First-principles data

We ran SevenNet-l3i5 (machine-learned potential) on Pd$_2$CoFe$_2$Ni$_2$ [Pm, #6] and found that its heat of formation is 0.1 eV per atom.
When Ta$_3$HfC$_2$ [P-3m1, #164] is calculated with PBEsol, the heat of formation is -0.7 eV per atom.
We ran vdW-DF3-opt2 on HgRb$_2$GeSe$_4$ [I-42m, #121] (remark: doubtful: it includes the strain energy of another functional's geometry) and found that its heat of formation is -0.7 eV per atom.
When SnIrBaGe [P4/nmm, #129] is calculated with PET-MAD-S 1.6 (machine-learned potential), the heat of formation is -0.6 eV per atom.